Computed values

1. InAlAsSb(11-20) slab in No. 156, 13.0 Å thick film: PBE (remark: doubtful: it includes the strain energy of another functional's geometry) surface energy per unit area 0.4 J/m^2
2. wurtzite CdS(11-20) slab in No. 186, 10.3 Å thick film: PBE+D3(BJ) (remark: doubtful: it includes the strain energy of another functional's geometry) surface energy per unit area 0.5 J/m^2
3. LiBiO3 in R-3c, (11-20) surface, 10.8 Å film: MACE-MPA-0 (machine-learned potential) surface energy per unit area 0.8 J/m^2
4. TaPt3(100) slab in No. 59, 6.8 Å thick film: EAM (force field) surface energy per unit area 1.8 J/m^2
5. Ge2SiC(11-20) slab in No. 156, 8.8 Å thick film: PET-OMat-S (machine-learned potential) surface energy per unit area 0.6 J/m^2
6. RuNi in P4/mmm, (101) surface, 10.6 Å film: SevenNet-0 (machine-learned potential) surface energy per unit area 1.9 J/m^2
7. Mg2CdO3(100) slab in No. 12, 13.2 Å thick film: PBEsol surface energy per unit area 0.7 J/m^2
8. alpha-Cr(110) slab, 22.1 Å thick film: MACE-MPA-0 (machine-learned potential) surface energy per unit area 3.1 J/m^2 [experimental value: Cr (bcc, Im-3m): mean surface energy = 2.2 J/m²]
9. Sc3Pb(100) slab in No. 139, 6.5 Å thick film: PBE (remark: doubtful: it includes the strain energy of another functional's geometry) surface energy per unit area 1.1 J/m^2
10. InAs in Pa-3, (001) surface, 7.5 Å film: r2SCAN (remark: doubtful: the cells may differ in a second way, such as a distortion that only some of them made, so their differences needn't come from the stated change) surface energy per unit area 0.3 J/m^2 [experimental value: InAs (F-43m): surface energy = 0.43 J/m² (single crystal, (110) face, indentation)]
11. ZnSnCTe(11-20) slab in No. 160, 7.6 Å thick film: PET-MAD-S 1.6 (machine-learned potential) surface energy per unit area 0.6 J/m^2
12. B3BiAsSb in P3m1, (11-20) surface, 5.5 Å film: PBEsol surface energy per unit area 1.1 J/m^2
13. t-Te(10-11) slab, 11.6 Å thick film: PBE surface energy per unit area 0.5 J/m^2
14. Ga2AlAs2Sb(010) slab in No. 44, 10.3 Å thick film: SevenNet-0 (machine-learned potential) surface energy per unit area 0.5 J/m^2
15. BeNi in Pm-3m, (110) surface, 7.3 Å film: r2SCAN surface energy per unit area 2.6 J/m^2
16. L10 NiPd in P4/mmm, (110) surface, 7.7 Å film: EAM (force field) surface energy per unit area 1.6 J/m^2
17. Hf4CN in Cmmm, (100) surface, 7.6 Å film: SevenNet-l3i5 (machine-learned potential) surface energy per unit area 1.4 J/m^2
18. half-Heusler LiCdAs(110) slab in No. 216, 4.5 Å thick film: PET-MAD-S 1.6 (machine-learned potential) surface energy per unit area 0.6 J/m^2
19. WMoN2(100) slab in No. 44, 5.7 Å thick film: LDA (remark: doubtful: it includes the strain energy of another functional's geometry) surface energy per unit area 2.5 J/m^2
20. Cu3Al2(001) slab in No. 12, 8.5 Å thick film: PBE+D3(BJ) (remark: doubtful: it includes the strain energy of another functional's geometry) surface energy per unit area 2.1 J/m^2
21. Ag2NiSn in P4/nmm, (100) surface, 6.3 Å film: SevenNet-0 (machine-learned potential) surface energy per unit area 0.9 J/m^2
22. SnGeO4(010) slab in No. 65, 13.1 Å thick film: PBEsol surface energy per unit area 1.1 J/m^2
23. Cd3SSe2 in P-3m1, (11-20) surface, 3.9 Å film: PET-MAD-S 1.6 (machine-learned potential) surface energy per unit area 0.4 J/m^2
24. Zr3CN2(001) slab in No. 71, 9.9 Å thick film: PW91 (remark: doubtful: it includes the strain energy of another functional's geometry) surface energy per unit area 2.4 J/m^2
25. Sn2GePb in P3m1, (11-20) surface, 6.7 Å film: LDA (remark: doubtful: it includes the strain energy of another functional's geometry) surface energy per unit area 0.6 J/m^2
26. BaNi2As2(001) slab in No. 12, 3.9 Å thick film: PBE surface energy per unit area 0.6 J/m^2
27. FeSiO3 in C2/c, (001) surface, 5.0 Å film: PBE surface energy per unit area 0.8 J/m^2
28. δ-AuSn in P63/mmc, (11-20) surface, 4.3 Å film: PET-OMAD-S (machine-learned potential) surface energy per unit area 0.7 J/m^2
29. Zn3Si2GeN6(10-10) slab in No. 157, 4.7 Å thick film: PBE surface energy per unit area 1.3 J/m^2
30. chalcostibite CuSbS2(100) slab, 6.0 Å thick film: r2SCAN surface energy per unit area 0.5 J/m^2
31. NiH(001) slab in No. 225, 11.0 Å thick film: PBEsol surface energy per unit area 1.6 J/m^2
32. PtPdSi(100) slab in No. 119, 4.0 Å thick film: PET-OMAD-S (machine-learned potential) (remark: doubtful) surface energy per unit area 1.6 J/m^2